{"formula": "reaction Ru(C2H5)Cp(CO)2* → RuCp(CO)2* + C2H5* on Ru(10-15) precovered with 11.8 H per nm²", "case": "1.69 nm² cell", "xc": "optB88-vdW//rev-vdW-DF2", "remark": "the same calculation in rev-vdW-DF2 missed its lab check on clean surfaces' barriers", "activation barrier from the adsorbed reactant [eV]": 0.51, "energy of the transition state relative to the gas-phase reactant [eV]": -1.39}
{"formula": "reaction Ir(EtCp)(chd)* → Ir(cyclo[CH2CHCHCHCHCH])(EtCp)* + H* on Ir(111) precovered with 1.2 (EtCp) per nm²", "case": "1.61 nm² cell, chd: 1,3-cyclohexadiene", "xc": "r2SCAN+rVV10//rev-vdW-DF2", "remark": "the same calculation in rev-vdW-DF2 missed its lab check on clean surfaces' barriers", "activation barrier from the adsorbed reactant [eV]": 0.81, "energy of the transition state less that on the clean surface, both relative to the gas [eV]": 0.52}
{"formula": "H₂O₂* decomposition to 2 OH* on the (111) surface of rhodium already carrying 1.9 cyclopentadienyl (Cp) groups per square nanometer", "case": "1.57 nm² cell", "xc": "rev-vdW-DF2", "remark": "this method missed its lab check on clean surfaces' barriers", "activation barrier from the adsorbed reactant [eV]": 0.02, "reverse activation barrier from the separately adsorbed products [eV]": 2.77}
{"formula": "reaction Al(CH3CH(CH2)CH3)(Me-amd)* → Al(CH3CH(CH2)CH3)* + Me-amd* on Al-terminated Ni2Al3(10-11)", "case": "Me-amd: N,N'-dimethylacetamidinate", "xc": "optB88-vdW//rev-vdW-DF2", "remark": "the same calculation in rev-vdW-DF2 missed its lab check; DFT didn't follow the whole path", "activation barrier from the adsorbed reactant [eV]": 0.89}